Calculations on GaN (gallium nitride) in P63/mmc with GFN1-xTB (tight binding) yield an energy relative to the wurtzite structure of 429.7 meV/atom.